| compound | symmetry | theory | remark | result |
|---|---|---|---|---|
| ordered Al0.25Ga0.75Bi | P-43m, No. 215 | PET-MAD-S 1.6 (machine-learned potential) | without LO-TO splitting | highest Γ-point phonon frequency 277 cm-1 |
| Os2P2NF | Pc, No. 7 | PBE | - | directionally averaged hole effective mass (harmonic mean) 0.733 m0 |